Computed values

DFT-r2SCAN gives Y2CoRuSi2 (P-4m2) a mean atoms-in-molecules (AIM) basin volume for Y of 16.9 Å^3, a mean atoms-in-molecules (AIM) basin volume for Co of 13.7 Å^3, a mean atoms-in-molecules (AIM) basin volume for Ru of 19.1 Å^3 and a mean atoms-in-molecules (AIM) basin volume for Si of 21.2 Å^3.
DFT-r2SCAN predicts that Rh2RuYB (No. 123) has a mean atoms-in-molecules (AIM) basin volume for Y of 13.2 Å^3, a mean atoms-in-molecules (AIM) basin volume for Ru of 17.6 Å^3, a mean atoms-in-molecules (AIM) basin volume for Rh of 17.6 Å^3 and a mean atoms-in-molecules (AIM) basin volume for B of 6.7 Å^3.
DFT-r2SCAN gives SnRh4Sr2Sb3 (No. 115) a mean atoms-in-molecules (AIM) basin volume for Sr of 18.6 Å^3, a mean atoms-in-molecules (AIM) basin volume for Rh of 22.4 Å^3, a mean atoms-in-molecules (AIM) basin volume for Sn of 21.3 Å^3 and a mean atoms-in-molecules (AIM) basin volume for Sb of 24.1 Å^3.
DFT-r2SCAN gives melilite-type ZnCa2Ge2O7 a mean atoms-in-molecules (AIM) basin volume for Ca of 12.8 Å^3, a mean atoms-in-molecules (AIM) basin volume for Zn of 10.1 Å^3, a mean atoms-in-molecules (AIM) basin volume for Ge of 8.3 Å^3 and a mean atoms-in-molecules (AIM) basin volume for O of 15.9 Å^3.
DFT-r2SCAN predicts that Ru2YCe2 (No. 15) has a mean atoms-in-molecules (AIM) basin volume for Ce of 22.0 Å^3, a mean atoms-in-molecules (AIM) basin volume for Y of 17.4 Å^3 and a mean atoms-in-molecules (AIM) basin volume for Ru of 25.8 Å^3.
r2SCAN+rVV10 gives RbTl3Np2Se6 (C2/m) a mean atoms-in-molecules (AIM) basin volume for Rb of 27.0 Å^3, a mean atoms-in-molecules (AIM) basin volume for Tl of 32.6 Å^3, a mean atoms-in-molecules (AIM) basin volume for Np of 21.0 Å^3 and a mean atoms-in-molecules (AIM) basin volume for Se of 34.4 Å^3.
DFT-r2SCAN gives Zn6AuPd3 (No. 11) a mean atoms-in-molecules (AIM) basin volume for Pd of 17.1 Å^3, a mean atoms-in-molecules (AIM) basin volume for Au of 19.5 Å^3 and a mean atoms-in-molecules (AIM) basin volume for Zn of 12.1 Å^3.
DFT-r2SCAN gives AlY2SiC (No. 11) a mean atoms-in-molecules (AIM) basin volume for Y of 15.9 Å^3, a mean atoms-in-molecules (AIM) basin volume for Al of 10.2 Å^3, a mean atoms-in-molecules (AIM) basin volume for Si of 35.2 Å^3 and a mean atoms-in-molecules (AIM) basin volume for C of 21.0 Å^3.
DFT-r2SCAN gives Sc4YO (No. 63) a mean atoms-in-molecules (AIM) basin volume for Y of 27.6 Å^3, a mean atoms-in-molecules (AIM) basin volume for Sc of 21.2 Å^3 and a mean atoms-in-molecules (AIM) basin volume for O of 13.5 Å^3.
r2SCAN+rVV10 gives CdLiNaBr4 (No. 74) a mean atoms-in-molecules (AIM) basin volume for Na of 9.0 Å^3, a mean atoms-in-molecules (AIM) basin volume for Li of 4.0 Å^3, a mean atoms-in-molecules (AIM) basin volume for Cd of 17.1 Å^3 and a mean atoms-in-molecules (AIM) basin volume for Br of 39.5 Å^3.
DFT-r2SCAN predicts that Ti6ZrGe4 (No. 166) has a mean atoms-in-molecules (AIM) basin volume for Zr of 15.8 Å^3, a mean atoms-in-molecules (AIM) basin volume for Ti of 12.2 Å^3 and a mean atoms-in-molecules (AIM) basin volume for Ge of 23.5 Å^3.
r2SCAN+rVV10 gives C25H32F6NO2PRu (No. 1) a mean atoms-in-molecules (AIM) basin volume for F of 14.9 Å^3.
r2SCAN+rVV10 gives Sr4ZnN (C2/m) a mean atoms-in-molecules (AIM) basin volume for Sr of 35.5 Å^3, a mean atoms-in-molecules (AIM) basin volume for Zn of 45.5 Å^3 and a mean atoms-in-molecules (AIM) basin volume for N of 23.7 Å^3.
r2SCAN+U+rVV10 predicts that MnPbCl5 (No. 15) has a mean atoms-in-molecules (AIM) basin volume for Pb of 24.5 Å^3, a mean atoms-in-molecules (AIM) basin volume for Mn of 9.7 Å^3 and a mean atoms-in-molecules (AIM) basin volume for Cl of 29.2 Å^3.
DFT-r2SCAN gives Fe2TiZr (No. 123) a mean atoms-in-molecules (AIM) basin volume for Zr of 14.0 Å^3, a mean atoms-in-molecules (AIM) basin volume for Ti of 11.1 Å^3 and a mean atoms-in-molecules (AIM) basin volume for Fe of 17.8 Å^3.
r2SCAN+rVV10 predicts that Bi4Au2Pd (No. 12) has a mean atoms-in-molecules (AIM) basin volume for Pd of 19.3 Å^3, a mean atoms-in-molecules (AIM) basin volume for Au of 24.6 Å^3 and a mean atoms-in-molecules (AIM) basin volume for Bi of 27.8 Å^3.
DFT-r2SCAN gives AlAg6 (No. 12) a mean atoms-in-molecules (AIM) basin volume for Ag of 17.8 Å^3 and a mean atoms-in-molecules (AIM) basin volume for Al of 11.9 Å^3.
DFT-r2SCAN predicts that Au3Ni (No. 123) has a mean atoms-in-molecules (AIM) basin volume for Ni of 10.5 Å^3 and a mean atoms-in-molecules (AIM) basin volume for Au of 17.5 Å^3.
DFT-r2SCAN gives Rh5Sr2B2 (No. 166) a mean atoms-in-molecules (AIM) basin volume for Sr of 16.6 Å^3, a mean atoms-in-molecules (AIM) basin volume for Rh of 18.6 Å^3 and a mean atoms-in-molecules (AIM) basin volume for B of 7.4 Å^3.
DFT-r2SCAN predicts that AuMg2Y (No. 216) has a mean atoms-in-molecules (AIM) basin volume for Y of 17.4 Å^3, a mean atoms-in-molecules (AIM) basin volume for Mg of 11.6 Å^3 and a mean atoms-in-molecules (AIM) basin volume for Au of 44.8 Å^3.
DFT-r2SCAN predicts that Re2Ho5O12 (No. 12) has a mean atoms-in-molecules (AIM) basin volume for Ho of 13.1 Å^3, a mean atoms-in-molecules (AIM) basin volume for Re of 10.2 Å^3 and a mean atoms-in-molecules (AIM) basin volume for O of 13.2 Å^3.
DFT-r2SCAN predicts that Lu2PbF8 (No. 12) has a mean atoms-in-molecules (AIM) basin volume for Pb of 19.6 Å^3, a mean atoms-in-molecules (AIM) basin volume for Lu of 11.1 Å^3 and a mean atoms-in-molecules (AIM) basin volume for F of 12.6 Å^3.
r2SCAN+rVV10 gives Am2CePo3 (No. 71) a mean atoms-in-molecules (AIM) basin volume for Ce of 24.9 Å^3, a mean atoms-in-molecules (AIM) basin volume for Am of 25.7 Å^3 and a mean atoms-in-molecules (AIM) basin volume for Po of 45.8 Å^3.
DFT-r2SCAN gives Fe2MgSc6 (No. 71) a mean atoms-in-molecules (AIM) basin volume for Sc of 16.7 Å^3, a mean atoms-in-molecules (AIM) basin volume for Mg of 30.3 Å^3 and a mean atoms-in-molecules (AIM) basin volume for Fe of 30.5 Å^3.